MnZnSn2O6 (space group R3); HISS; volume: 11.5 Å³/atom